* barium strontium aluminum oxide BaSr<sub>2</sub>AlO in Pmmm, neutral O vacancy defect (Vac<sub>O</sub>), 30 atoms/cell: TASK density of states within about 0.4 eV of the Fermi energy 0.694 states/eV per atom
* Rh<sub>6</sub>CoNiAl<sub>8</sub> intermetallic in I4/mmm: MACE-MPA-0 (machine-learned potential) isotropic aggregate V<sub>S</sub> 3.617 km s⁻¹, elastic Debye temperature θ<sub>D</sub> 508.8 K
* tungsten molybdenum vanadium selenide WMoVSe<sub>6</sub> in Cm, 2D form, 2L: DFT (r2SCAN) largest single-site spin moment (m<sub>max</sub>) 0.942 Bohr magnetons
* Mg6Se2STe3 in P31m: DFT (PBEsol) bulk elastic modulus 42 GPa
* Al<sub>5</sub>P<sub>4</sub>Sb in Cm, (010) slab, 5.9 Å thick: DFT (PBEsol) calculated direct gap E<sub>g</sub>,dir 0.381 eV
* magnesium aluminum hafnium oxide MgAl<sub>2</sub>HfO<sub>6</sub> in R3: DFT (r2SCAN) volume 9.7 Å³/atom
* Ba2Zn4InGe3 in P-4m2, neutral N interstitial, 30-atom cell: DFT (PBEsol) density of states within about 0.4 eV of the Fermi energy 0.306 states/eV per atom
* barium manganese oxide Ba<sub>2</sub>MnO<sub>3</sub> in C2/c, La dopant on a Ba site (La<sub>Ba</sub>) (site 2 of 2), 1 out of 8: r²SCAN+rVV10 (remark: not the ground state; doubtful: it includes the strain energy of another functional's geometry) substitution energy -0.27 eV
* CaGa<sub>2</sub>As<sub>2</sub>O<sub>7</sub> in R32, F dopant on an O site (F<sub>O</sub>) (2-fold site), 1 out of 21: DFT (r2SCAN) substitution energy 1.35 eV
* Tl2CdSe2 in Pbam: PET-MAD-S 1.6 (machine-learned potential) highest Gamma-point phonon wavenumber of the calculated cell 266.6 cm⁻¹
* CaRuSn intermetallic, (100)-oriented film, ≈9-Å-thick layer, indices in the ordered crystal's lattice basis: DFT (PBEsol) density of states within about 0.2 eV of the Fermi energy 0.711 states/eV per atom
* PbFCl-type CaHCl in P4/nmm, neutral Cl vacancy, 48-atom cell, from the pure elements: hybrid DFT (HSE06) (remark: doubtful: it includes the strain energy of another functional's geometry) formation energy E<sub>f</sub> 4.38 eV
* Al₈As₈GaInSb₂ in No. 6: LAK enthalpy of formation -0.46 eV per atom
* titanium indium nitride Ti<sub>6</sub>In<sub>2</sub>N in Fm-3m, (111) slab, 4.8 Å thick: hybrid DFT (HSE06) calculated bandgap 0.00 eV
* Sc8C3N in R-3m, neutral Sc vacancy (next to 3 C), 24-atom cell: hybrid DFT (HSE06) density of states within about 0.4 eV of the Fermi energy 0.415 states/eV per atom
* SrGeN<sub>2</sub> in P2<sub>1</sub>/c, (001) slab, 5.2 Å thick: HSE12s+SOC EA 1.56 eV
* B-type Sc2O3 in C2/m, Se substituting for O (site 3 of 5), 1 in 27: MACE-MPA-0 (machine-learned potential) substitution energy 5.82 eV
* NiO2 in R-3m, sheet, 1 layer: rVV10 energy of cleavage 0.41 J/m²
* ScPtNiGa in P63mc, (10-10) surface, 14.4 Å film: HSEsol (remark: doubtful: it includes the strain energy of another functional's geometry) surface energy 2.15 J/m²
* NiAs-type SnCu, vanadium dopant on a Sn site, 1 out of 16: mBEEF density of states within about 0.4 eV of the Fermi energy 0.375 states/eV per atom, spin polarization ratio near the Fermi energy 13.95 %, total magnetic moment per cell 3.285 Bohr magnetons, largest single-site spin moment (m<sub>max</sub>) 2.682 Bohr magnetons
* LaBi2O4I in P4/mmm, Mg substituting for Bi, 1 in 8: DFT (r2SCAN) cell length a 3.982 Å, lattice constant c 10.11 Å, mean distance between the dopant and its 4 nearest neighbours 2.075 Å, per-atom volume change ΔV/V<sub>0</sub> 1.952 %
* Ti<sub>2</sub>Pt<sub>2</sub>In intermetallic in P4/mbm, (100) slab, 3.7 Å thick: HSEsol density of states within about 0.2 eV of the Fermi energy 0.811 states/eV per atom
* Mn<sub>3</sub>Fe<sub>2</sub>Pd<sub>2</sub>Ni<sub>3</sub> intermetallic in P4mm: PET-OMat-S (machine-learned potential) enthalpy of formation -0.06 eV per atom
* Sc<sub>4</sub>RhPd<sub>2</sub>Ga intermetallic in R-3m, Cu dopant on a Pd site (Cu<sub>Pd</sub>), 1 out of 8: hybrid DFT (HSE06) density of states within about 0.4 eV of the Fermi energy 0.427 states/eV per atom
* LuScS<sub>2</sub>Br<sub>2</sub> in Pmm2, 2D form, 2L: DFT (r2SCAN) average electron effective mass 1.16 m₀
* Ca<sub>2</sub>CuFeO<sub>3</sub>S in P4/nmm, (100) slab, 9.4 Å thick: hybrid DFT (HSE06) (remark: doubtful) calculated bandgap 1.18 eV
* Pt<sub>7</sub>Cu intermetallic in Fm-3m, Sb dopant on a Pt site (Sb<sub>Pt</sub>) (next to 2 Cu and 10 Pt), 1 out of 28: SOGGA (remark: doubtful: it includes the strain energy of another functional's geometry) substitution energy -0.67 eV
* SnGe<sub>9</sub>Si<sub>2</sub> in Cm: hybrid DFT (HSE06) calculated max. energy gap near E<sub>F</sub> 0.499 eV, calculated occupied-unoccupied gap 0.499 eV
* cadmium zinc selenide Cd<sub>3</sub>Zn<sub>4</sub>Se<sub>7</sub> in R3, Cu dopant on a Cd site (Cu<sub>Cd</sub>), 1 out of 6: DFT (r2SCAN) substitution energy 1.69 eV
* Zr<sub>2</sub>PdAl intermetallic, (110)-oriented film, thickness t ≈ 11 Å: DFT (LDA) density of states within about 0.2 eV of the Fermi energy 0.813 states/eV per atom
* Sr<sub>7</sub>Ca<sub>3</sub> intermetallic in C2/m: DFT (r2SCAN) cell length a 21.44 Å, b-axis length 5.899 Å, lattice constant c 8.437 Å, conventional unit cell angle β 101.1 degrees
* platinum niobium telluride PtNb<sub>2</sub>Te<sub>6</sub> in C2/m: optB88-vdW density of states within about 0.4 eV of the Fermi energy 0.299 states/eV per atom